DFT results

## Na2HfSe2S (C2/m)
DFT-HSE06 results
theoretical band gap: 2.48 eV